DFT results

When a Ti substitutional on Bi in Bi2Ge3O9 (space group P6_3/m, No. 176) (substitution level 1/4) is calculated with PBEsol+SOC, the M_tot per cell is 0.991 Bohr magnetons, the maximum local spin moment is 0.763 Bohr magnetons and the largest orbital moment magnitude on any atom is 0.003 Bohr magnetons.